* Na3Ag2AuF6 [C2/m], under biaxial strain of +1.6% in the (001) plane, other dimensions fixed: DFT-r2SCAN (remark: without LO-TO splitting) top optical phonon 511 cm-1
* Sc4Zn3Si [R-3m]: DFT-HSE06 density of states within about 0.2 eV of the Fermi level 0.470 states/eV per atom
* PbSe2 [I4/mcm], at a pressure of 0.5 GPa: SOGGA lowest optical phonon at the zone centre (negative if imaginary) -51.95 cm⁻¹
* Pt4Ag3 [I4/mmm]: PET-OMat-S (machine-learned potential) volume 16.4 Å³/atom
* BaSrFe2O6 [Fm-3m]: DFT-PBEsol lattice constant a 7.677 Å, density 6.351 g/cm³, mean distance to the nearest neighbour 2.078 Å
* Ba2Cu2HfSeS4 [C2/m]: DFT-PBEsol bulk modulus 58 GPa
* CdGa4As4S [R3m]: DFT-PBEsol (remark: without LO-TO splitting) top optical phonon 343 cm-1
* Fr2BaSrF6 [Fm-3m]: DFT-PBEsol (remark: doubtful: the cell and its end members may not have kept one structure) energy of mixing from FrSrF3 and FrBaF3 in the Pm-3m structure -1.014 meV/atom
* ZrAl2 [P6/mmm], -1.5% uniaxial deformation along [1-100]: PET-MAD-S 1.6 (machine-learned potential) energy relative to the unstrained cell 1.980 meV/atom, uniaxial stress, positive in tension -2.458 GPa
* Ca2AgPtIn4 [Amm2]: optB88-vdW calculated band gap 0.00 eV
* GaVO4 [I-4]: DFT-HSE06 energy of formation -2.27 eV/atom
* Ba2Cu3AgO4 [C2/m], -2% uniaxial deformation along [010]: DFT-PBEsol lowest optical phonon at the zone centre (negative if imaginary) 19.35 cm⁻¹, mean electronic relative permittivity 6.276, long-wavelength refractive index (mean over directions) 2.505
* RbK2NaCl4 [P2/m]: DFT-r2SCAN energy of formation -2.16 eV/atom
* chalcopyrite CuBSe2 [I-42d]: DFT-PBEsol elastic constant C33 139.7 GPa, elastic constant C44 66.14 GPa, Poisson's ratio (Hill average) 0.279, longitudinal speed of sound in a polycrystal 5.424 km/s, transverse speed of sound in a polycrystal 3.005 km/s, elastic Debye temperature 390.6 K
* TiMo3S4Te4 [P3m1], -1% uniaxial deformation along [11-20]: r2SCAN+D3(BJ) (remark: without LO-TO splitting) top optical phonon 434 cm-1
* Zr3Ti5N4 [Imm2]: SG4 energy of formation -1.36 eV/atom